Calculated properties

When a neutral S vacancy (V_S) in CuC₂N₂S₂ [P1̄, #2] (28-atom cell, from the pure elements) is calculated with PBE+D3(BJ), the defect formation energy is 1.6 eV.
When a neutral S vacancy (V_S) (3-fold site) in ordered P₂S₁.₅Se₁.₅ [Cm, #8] (30-atom cell, from the pure elements) is calculated with PET-OMAD-S (machine-learned potential) (remark: doubtful: it includes the strain energy of another functional's geometry), the defect formation energy is 1.4 eV.
When a neutral Ti vacancy (V_Ti) in HfZr₂TiN₄ [R3m, #160] (32-atom cell, from the pure elements) is calculated with PET-MAD-S 1.6 (machine-learned potential), the defect formation energy is 2.9 eV.
When a neutral Sn vacancy in Sn2GeSiO8 [Cmmm] (24-atom cell, from the pure elements) is calculated with DFT (PBEsol) (remark: doubtful), the defect formation energy is 10.3 eV.
We ran PET-OMat-S (machine-learned potential) on a neutral Pt antisite on the Ag site (Pt_Ag) in L11 PtAg [R3̄m, #166] (32-atom cell, Pt-rich) and found that its defect formation energy is 0.2 eV.
When a neutral Li interstitial defect (Liᵢ) in 1T-HfS₂ [P3̄m1, #164] (under -1% of biaxial strain in the (0001) plane, 27-atom cell, Hf-rich) is calculated with DFT (LDA), the defect formation energy is -1.8 eV.
We ran DFT (PBE) on a neutral O interstitial defect (Oᵢ) in CGeSi₁₄ [P4̄m2, #115] (32-atom cell, from the pure elements) (remark: doubtful: it includes the strain energy of another functional's geometry) and found that its defect formation energy is -2.6 eV.
We ran PET-OMat-S (machine-learned potential) on a neutral Mo vacancy in WMoGe2Si2 [C2/m] (36-atom cell, from the pure elements) and found that its defect formation energy is 3.3 eV.
We ran SevenNet-l3i5 (machine-learned potential) on a neutral Sc vacancy (V_Sc) (site 1 of 3) in Sc₆InAlN₈ [Pmmm, #47] (32-atom cell, from the pure elements) and found that its defect formation energy is 6.9 eV.
When a neutral O vacancy (next to 2 Nb) in Ba3MgNb2O9 [P-3m1] (30-atom cell, from the pure elements) is calculated with SevenNet-l3i5 (machine-learned potential), the defect formation energy is 5.4 eV.
We ran DFT (PBE) on a neutral Si vacancy (V_Si) (site 1 of 3) in SnGe₂Si₃N₈ [Pm, #6] (28-atom cell, from the pure elements) and found that its defect formation energy is 6.8 eV.
When a neutral O vacancy (V_O) in GaAlO₃ [R3̄, #148] (40-atom cell, from the pure elements) is calculated with DFT (r2SCAN), the defect formation energy is 5.9 eV.
When a neutral Te vacancy (V_Te) (site 2 of 3) in a sheet of ordered Sb₂S₁.₅Te₁.₅ (20-atom cell, from the pure elements) is calculated with PET-OMat-S (machine-learned potential), the defect formation energy is 1.3 eV.
We ran PBE+D3(BJ) on a neutral S antisite on the W site (S_W) (site 4 of 4) in ordered WS₀.₂₅Se₁.₇₅ [P3m1, #156] (36-atom cell, from the pure elements) and found that its defect formation energy is 4.4 eV.
When a neutral Ge antisite on the Si site (Ge_Si) (site 2 of 4) in HfGeSi₂O₈ [Pmm2, #25] (24-atom cell, from the pure elements) is calculated with DFT (PBEsol), the defect formation energy is 3.3 eV.
When a neutral O vacancy (V_O) in cubic double perovskite Ba₂MgWO₆ (30-atom cell, from the pure elements) is calculated with DFT (r2SCAN) (remark: doubtful: it includes the strain energy of another functional's geometry), the defect formation energy is 6.7 eV.
We ran DFT (r2SCAN) on a neutral Sb vacancy (V_Sb) in CoSb₃ skutterudite (32-atom cell, Co-rich) and found that its defect formation energy is 2.7 eV.
When a neutral S vacancy (V_S) (site 2 of 3) in TiSnS₃Se [P3m1, #156] (24-atom cell, from the pure elements) is calculated with DFT (LDA) (remark: doubtful), the defect formation energy is 2.9 eV.
When a neutral Ge antisite on the Si site (Ge_Si) (4-fold site) in ordered Si₂.₅Ge₀.₅C₂ [I4̄, #82] (40-atom cell, from the pure elements) is calculated with DFT (r2SCAN), the defect formation energy is 1.1 eV.
When a neutral Ta interstitial (Taᵢ) in TaW₂MoS₈ [P3m1, #156] (36-atom cell, from the pure elements) is calculated with PBE+D3(BJ), the defect formation energy is 2.3 eV.
We ran SevenNet-l3i5 (machine-learned potential) on a neutral Ar interstitial defect (Arᵢ) in wurtzite Si₀.₅Ge₀.₅ [P6₃mc, #186] (36-atom cell, Si-rich) and found that its defect formation energy is 0.9 eV.
When a neutral O vacancy (site 2 of 8) in CaCdBi4O12 [Pm] (36-atom cell, from the pure elements) is calculated with DFT (PBEsol), the defect formation energy is 0.9 eV.
When a neutral W vacancy (next to 6 Mo and 2 W) in W3Mo5 [Pmmm] (32-atom cell, W-rich) is calculated with PET-OMat-S (machine-learned potential), the defect formation energy is 3.1 eV.
When a neutral H interstitial defect (Hᵢ) in MgGeN₂ [R3̄m, #166] (28-atom cell, from the pure elements) is calculated with PBE+D3(BJ) (remark: doubtful: it includes the strain energy of another functional's geometry), the defect formation energy is 2.7 eV.
We ran SevenNet-l3i5 (machine-learned potential) on a neutral Sn-on-Ge antisite in SnGeSi4 [Imm2] (30-atom cell, from the pure elements) and found that its defect formation energy is 0.5 eV.
We ran RPBE on a neutral S vacancy (V_S) in zinc blende ZnS [F4̄3m, #216] (32-atom cell, Zn-rich) (remark: doubtful: it includes the strain energy of another functional's geometry) and found that its defect formation energy is 1.3 eV.
When a neutral Ta vacancy in a sheet of TaS2 (36-atom cell, S-rich) is calculated with DFT (PBEsol), the defect formation energy is 2.9 eV.
We ran RPBE on a neutral S vacancy (V_S) (site 2 of 5) in a sheet of Ti₃S₅Se (27-atom cell, from the pure elements) (remark: doubtful: it includes the strain energy of another functional's geometry) and found that its defect formation energy is 1.8 eV.
We ran DFT (PBE) on a neutral S interstitial (Sᵢ) in rock salt MgS [Fm3̄m, #225] (32-atom cell, Mg-rich) (remark: doubtful: the cell, or its vacuum, may be too small for this result) and found that its defect formation energy is 5.4 eV.
We ran WC on a neutral Nb vacancy (V_Nb) in NbP [I4₁md, #109] (36-atom cell, P-rich) (remark: doubtful: it includes the strain energy of another functional's geometry) and found that its defect formation energy is 2.5 eV.
When a neutral Li interstitial defect (Liᵢ) in Ba₂Ag₂CS [P6̄m2, #187] (24-atom cell, from the pure elements) is calculated with PBE+D3 (remark: doubtful: it includes the strain energy of another functional's geometry), the defect formation energy is 1.5 eV.
We ran optB88-vdW on a neutral Zr interstitial in HfZrO4 [Pc] (24-atom cell, from the pure elements) (remark: doubtful: it includes the strain energy of another functional's geometry) and found that its defect formation energy is 4.2 eV.